{"formula": "α′-Ag3In", "case": "+1.8% [110]/[001] shear strain", "xc": "DFT-HSE06", "remark": "without LO-TO splitting", "highest optical phonon frequency at Γ [1/cm]": 146}